Computed values

A neutral vacancy on the titanium sublattice (V_Ti) (site 4 of 4) in Ti6CN5 [Cmmm] (24 atoms per supercell, pure elements as reference) was studied in WC (remark: doubtful: it includes the strain energy of another functional's geometry), where its formation energy equals 5.18 eV.
Neutral interstitial oxygen (O_i) in InAl2P2As [P3m1] (24 atoms per supercell, pure elements as reference) was studied in revPBE (remark: doubtful: it includes the strain energy of another functional's geometry), where its formation energy equals -1.68 eV.
A neutral vacancy on the selenium sublattice (V_Se) (site 2 of 2) in Cd2SSe [P3m1] (32 atoms per supercell, pure elements as reference) was studied in DFT (PBEsol), where its formation energy equals 2.71 eV.
Within DFT (PBE), a neutral Lu interstitial in YLuTa2O8 [P2] (24-atom cell, from the pure elements) (remark: doubtful) is found to have a formation energy of 2.60 eV.
A neutral Al vacancy in wurtzite AlP [P63mc] (36-atom cell, Al-rich) was studied in PET-OMat-S (machine-learned potential), where its formation energy equals 5.25 eV.
Within PET-OMat-S (machine-learned potential), neutral carbon on the silicon site (C_Si) (site 2 of 2) in PbSi2C3 [P63mc] (36 atoms per supercell, pure elements as reference) is found to have a formation energy of 4.51 eV.
Neutral zirconium on the tantalum site (Zr_Ta) (site 3 of 3) in zirconium tantalum carbide (Zr2Ta5C7) [P-1] (28 atoms per supercell, pure elements as reference) was studied in DFT (PBE) (remark: doubtful: it includes the strain energy of another functional's geometry), where its formation energy equals -0.40 eV.
Neutral interstitial lithium (Li_i) in barium hafnium zirconium oxide (Ba2HfZrO6) [P4/mmm] (30 atoms per supercell, pure elements as reference) was studied in DFT (r2SCAN) (remark: doubtful: it includes the strain energy of another functional's geometry), where its formation energy equals 2.16 eV.
A neutral vacancy on the chromium sublattice (V_Cr) in CrPS4 [C2/m] (36 atoms per supercell, pure elements as reference) was studied in rVV10, where its formation energy equals 3.49 eV.
Within DFT (PBEsol), a neutral vacancy on the tin sublattice (V_Sn) in Mg2SnGeO6 [R3] (40 atoms per supercell, pure elements as reference) (remark: doubtful) is found to have a formation energy of 10.63 eV.
Within DFT (PBEsol), neutral lead on the titanium site (Pb_Ti) in tetragonal PbTiO3 [P4mm] (30 atoms per supercell, pure elements as reference) (remark: doubtful) is found to have a formation energy of 7.76 eV.
A neutral vacancy on the oxygen sublattice (V_O) in potassium copper oxide (KCu3O2) [R-3m] (24 atoms per supercell, pure elements as reference) was studied in DFT (PBEsol) (remark: doubtful), where its formation energy equals 3.00 eV.
Within MACE-MPA-0 (machine-learned potential), a neutral O vacancy (2-fold site) in HfSnGe2O8 [I-4] (24-atom cell, from the pure elements) is found to have a formation energy of 3.89 eV.
Within SevenNet-0+D3(BJ) (machine-learned potential), a neutral vacancy on the sodium sublattice (V_Na) in sodium bismuth sulfide (NaBiS2) [R-3m] (28 atoms per supercell, pure elements as reference) is found to have a formation energy of 2.60 eV.
Neutral interstitial lithium (Li_i) in wurtzite MgTe [P63mc] (tellurium-rich, 36 atoms/cell) was studied in DFT (PBE) (remark: doubtful), where its formation energy equals 0.78 eV.
A neutral Co-on-Zr antisite in ZrCo2 [Fd-3m] (24-atom cell, Co-rich) was studied in DFT (PBEsol), where its formation energy equals 0.21 eV.
A neutral vacancy on the oxygen sublattice (V_O) (site 3 of 4) in cadmium zinc oxide (CdZn5O6) [R3] (24 atoms per supercell, pure elements as reference) was studied in DFT (PBEsol), where its formation energy equals 3.99 eV.
A neutral vacancy on the hafnium sublattice (V_Hf) in chromium titanium hafnium nitride (CrTiHfN3) [Imm2] (30 atoms per supercell, pure elements as reference) was studied in MACE-MPA-0 (machine-learned potential), where its formation energy equals 3.03 eV.
A neutral chlorine self-interstitial (Cl_i) in Cs2SnBrClI4 [I4mm] (36 atoms per supercell, pure elements as reference) was studied in DFT (r2SCAN), where its formation energy equals 0.85 eV.
A neutral vacancy on the tungsten sublattice (V_W) (next to 2 Se and 4 Te) in WMoSe3Te [Imm2] (24 atoms per supercell, pure elements as reference) was studied in optB88-vdW (remark: doubtful: it includes the strain energy of another functional's geometry), where its formation energy equals 2.29 eV.
Neutral silicon on the nickel site (Si_Ni) in cobalt nickel silicide (CoNiSi4) [P4/mmm] (24 atoms per supercell, pure elements as reference) was studied in DFT-LDA (remark: doubtful: it includes the strain energy of another functional's geometry), where its formation energy equals 2.64 eV.
Within DFT (PBE), a neutral vacancy on the arsenic sublattice (V_As) (site 3 of 3) in In2PAs [Pm] (24 atoms per supercell, pure elements as reference) (remark: doubtful: it includes the strain energy of another functional's geometry) is found to have a formation energy of 1.88 eV.
A neutral Ge vacancy (next to 4 Si) in SiGe [I-4m2] (30-atom cell, Si-rich) was studied in DFT (PBE), where its formation energy equals 3.54 eV.
A neutral As-on-Al antisite (site 2 of 2) in GaAl4As5 [Imm2] (30-atom cell, from the pure elements) was studied in MACE-MPA-0 (machine-learned potential), where its formation energy equals 1.83 eV.
Neutral interstitial hydrogen (H_i) in zirconium molybdenum nitride (ZrMoN2) [P-6m2] (32 atoms per supercell, pure elements as reference) was studied in DFT (r2SCAN), where its formation energy equals 0.46 eV.
A neutral Ge vacancy in IrPdGe [P4/nmm] (24-atom cell, from the pure elements) was studied in DFT-LDA (remark: doubtful: it includes the strain energy of another functional's geometry), where its formation energy equals 3.80 eV.
Neutral sulfur on the tungsten site (S_W) in WMoSSe3 [P3m1] (24 atoms per supercell, pure elements as reference) was studied in rev-vdW-DF2, where its formation energy equals 4.45 eV.
Within RPBE, neutral indium on the calcium site (In_Ca) in calcium indium arsenide (CaIn2As2) [P63/mmc] (30 atoms per supercell, pure elements as reference) (remark: doubtful: it includes the strain energy of another functional's geometry) is found to have a formation energy of 2.61 eV.
Within DFT (PBE), a neutral Mg interstitial in SrMgSe2 [R-3m] (under -1.5% of biaxial strain in the (0001) plane ({111} on the underlying cubic axes), 28-atom cell, from the pure elements) (remark: doubtful: it includes the strain energy of another functional's geometry) is found to have a formation energy of 4.10 eV.
Within DFT (PBEsol), a neutral vacancy on the silicon sublattice (V_Si) in molybdenum cobalt silicide (MoCoSi) [F-43m] (24 atoms per supercell, pure elements as reference) (remark: doubtful: it includes the strain energy of another functional's geometry) is found to have a formation energy of 2.48 eV.
A neutral O interstitial in HfTi3N4 [C2/m] (32-atom cell, from the pure elements) was studied in DFT (PBEsol), where its formation energy equals 1.22 eV.
A neutral As interstitial in GaAlPAs [P3m1] (36-atom cell, from the pure elements) was studied in DFT (PBEsol) (remark: doubtful), where its formation energy equals 2.77 eV.